{"formula": "4H-SiC", "sg": "P63mc", "case": "P on Si's site next to interstitial C, 4H polytype, charge +1, spin 1, on the hexagonal site of Si, about Cs symmetry, nucleus: Si with 4 C at 1.79 to 1.88 Å, 1.79 Å from the atom with the most spin, mean of 2 alike", "xc": "PBEsol on HSE06 geometries", "remark": "the isotropic part lacks core polarization", "²⁹Si Fermi contact term [MHz]": -33.6, "²⁹Si anisotropic hyperfine parameter b (with A∥ = a + 2b) [MHz]": -4.39}
{"formula": "diamond cubic elemental silicon", "sg": "Fd-3m, cubic", "case": "complex formed by B on a lattice site and an interstitial Cr atom, charge +1, spin 2, about Cs symmetry, nucleus: Si with 1 B at 2.09 Å and 3 Si at 2.39 Å, 4.32 Å from the atom with the most spin", "xc": "PBEsol on HSE06 geometries", "remark": "the isotropic part lacks core polarization", "²⁹Si Fermi contact term [MHz]": -8.32, "²⁹Si anisotropic hyperfine parameter b (with A∥ = a + 2b) [MHz]": -0.46}
{"formula": "α-quartz silicon(IV) oxide", "sg": "P3₂21, trigonal", "case": "complex formed by a Sn-on-Si substitution and an O self-interstitial, charge +1, spin 1/2, about C1 symmetry, nucleus: Si with 4 O at 1.60 to 1.62 Å, 4.33 Å from the atom with the most spin", "xc": "PBEsol on HSE06 geometries", "remark": "the isotropic part lacks core polarization", "²⁹Si Fermi contact term [MHz]": 0.72, "²⁹Si anisotropic hyperfine parameter b (with A∥ = a + 2b) [MHz]": -0.18}
{"formula": "Si₂N₂O (disilicon dinitride oxide)", "sg": "Cmc2₁, orthorhombic", "case": "Zn-on-Si substitution, charge 0, spin 1, about C1 symmetry, nucleus: Si with 1 O at 1.61 Å and 3 N at 1.71 to 1.74 Å, 1.74 Å from the atom with the most spin", "xc": "r2SCAN on HSE06 geometries", "remark": "the isotropic part lacks core polarization", "²⁹Si Fermi contact term [MHz]": 14.2, "²⁹Si anisotropic hyperfine parameter b (with A∥ = a + 2b) [MHz]": 0.17}
{"formula": "β-trisilicon tetranitride", "case": "Sb-on-Si substitution, charge 0, spin 1/2, about Cs symmetry, nucleus: Si with 4 N at 1.67 to 1.74 Å, 3.07 Å from the atom with the most spin, mean of 2 alike", "xc": "DD-PBE0 on HSE06 geometries", "remark": "this charge is never the stable one; the isotropic part lacks core polarization", "²⁹Si Fermi contact term [MHz]": -6.41, "²⁹Si anisotropic hyperfine parameter b (with A∥ = a + 2b) [MHz]": -2.51}
{"formula": "zinc-blende SiGe", "sg": "F-43m, cubic", "case": "complex formed by an interstitial H atom and an interstitial O atom, an ordered alloy, charge 0, spin 1/2, about Cs symmetry, nucleus: Si with 4 Ge at 2.40 Å, 6.0 Å from the atom with the most spin, mean of 2 alike", "xc": "hybrid DFT (HSE06)", "remark": "this charge is never the stable one; the isotropic part lacks core polarization", "²⁹Si Fermi contact term [MHz]": -13.9, "²⁹Si anisotropic hyperfine parameter b (with A∥ = a + 2b) [MHz]": -2.06}